Calculated properties

- CsCuO (I4/mmm): r2SCAN+U calculated E_g (direct) 1.72 eV, calculated band gap in the presence of spin-orbit coupling 1.71 eV
- c-boron arsenide: r2SCAN density 5.20 g cm⁻³, signed distance to the hull of all other phases (positive above) 19 meV per atom, cohesive energy E_c 4.63 eV atom⁻¹; vs measured: density 5.22 g/cm³ (zincblende, 300 K)
- TlLa2VMo2O12 (P4/nbm): G0W0 with spin-orbit coupling calculated band gap 4.29 eV
- CuHg2AlTe4 (I-42m), temperature: 600, bands: hse06, carriers: electrons, doping: 19: strained cells' stresses (r2SCAN) longitudinal modulus used as AMSET input 72 GPa
- Ti2Nb5B (Cmcm): PBEsol average volume per atom 15.6 A^3/atom
- mercuric chloride (HgCl2) (P4_2/mnm): r2SCAN ΔH_f -0.79 eV atom⁻¹; vs measured: HgCl2 (Pnma): formation enthalpy -224 kJ/mol (298 K)
- chalcopyrite TlAgS2: r2SCANh net spin moment 0.00 μB per atom
- Li2Cd(CN2)2 (P-3m1), wavelength: 277, thickness: 2000, diameter: 50, bias: 3, gap: HSE06, bands: semilocal: AMSET (on r2SCAN's bands) photodiode electron mobility μ_n 19.8 cm²/(V s), photodiode hole mobility μ_h 6.7 cm²/(V s)